[PBEsol] (110) PtMo2Nb surface (Ama2), 6.1 Å film: N(E) within ~0.2 eV of EF = 1.014 states/eV per atom